According to r²SCAN, lead at the aluminum position (Pb_Al) in Ga7AlAs8 [No. 216] (ordered alloy) has a distance from the Pb atom to its nearest neighbour, As (charge 0) of 2.72 Å and a displacement of the Pb atom from the lattice site (charge 0) of 0.01 Å.